Computed values

rock-salt SnSe (space group #225), starting from the halite prototype by MACE-MPA-0 (machine-learned potential) (remark: doubtful: it includes the strain energy of another functional's geometry) -> energy per atom referenced to the Cmcm structure -6.38 meV atom⁻¹
ScSi₂ (space group #139) by DFT-HSE06 (remark: doubtful: it includes the strain energy of another functional's geometry) -> energy per atom referenced to the Cmcm structure 278.5 meV atom⁻¹